First-principles data

3C-silicon carbide [F-43m, cubic], complex of nitrogen incorporated on the carbon sublattice and a silicon vacancy, 3C polytype, charge -1, spin 1, about C3v symmetry, nucleus: C with 4 Si at 1.88 to 1.91 Å, 2.97 Å from the atom with the most spin, mean of 6 alike by DD-PBE0 on HSE06 geometries => A<sub>iso</sub>(¹³C) 6.57 MHz, ¹³C anisotropic hyperfine parameter b (A∥ = a + 2b) 1.72 MHz, net spin within the atom's Voronoi cell 0.031 electrons